Simulation summary

DFT (r2SCAN) gives MoCo3Si4 (No. 146) ((10-10) plane strained biaxially by -1.5%) a mean atomic volume of 11.6 Å³ per atom.

SevenNet-l3i5 (machine-learned potential) gives RhSnTe (No. 14) a formation energy from the elements of -0.52 eV atom⁻¹.

LAK predicts that Pb2Sn2STe3 (No. 99) has a median energy of optical transitions of 2.434 eV.

optB88-vdW gives Ti3Cu (No. 221) (at the lattice parameters of Zr3Cu) a net magnetic moment μ of 0.00 μ_B/atom.